Simulation summary

the reaction Ru(PhEt)(chd)* → Ru(chd)* + PhEt* on Ru(10-15) precovered with 5.9 CO per nm², 1.69 nm² cell, PhEt: ethylbenzene, chd: 1,3-cyclohexadiene
functional: harmonic transition-state theory on optB88-vdW//rev-vdW-DF2
remark: the same calculation in rev-vdW-DF2 missed its lab check on clean surfaces' barriers; a bond is so stretched that an adsorbate may be little more than its pieces; an adsorbate's ring lies on the surface, and has nearly left its metal; may be too fast, as any rise to the separated fragments isn't counted
log10 of the forward rate constant in s⁻¹ at 200 °C: 12.2
log10 of the forward rate constant in s⁻¹ at 300 °C: 12.3
log10 of the forward rate constant in s⁻¹ at 400 °C: 12.4

the reaction Rh(acac)(cod)* → Rh(cod)* + acac* on Rh(111) precovered with 4.5 C2H5 per nm², 1.57 nm² cell, acac: acetylacetonate, cod: 1,5-cyclooctadiene
functional: harmonic transition-state theory on optB88-vdW//rev-vdW-DF2
remark: the same calculation in rev-vdW-DF2 missed its lab check on clean surfaces' barriers; the barrier may be too high, as the path starts above the reactants' lowest state; may be too fast, as any rise to the separated fragments isn't counted
log10 of the forward rate constant in s⁻¹ at 200 °C: -7.4
log10 of the forward rate constant in s⁻¹ at 300 °C: -4.3
log10 of the forward rate constant in s⁻¹ at 400 °C: -2.1
log10 of the reactive sticking coefficient at 300 °C, neglecting site blocking by the layer: -13.5